Simulation summary

Q: What does rev-vdW-DF2 give for tetragonal bismuth scandate (P4mm)?
A: The density is 6.918 g/cm³, the mean NN distance is 2.068 angstrom, the unit cell dimension a is 3.837 angstrom, the c is 4.923 angstrom and the mean bond length between the Sc site and its 5 nearest neighbours is 2.038 angstrom.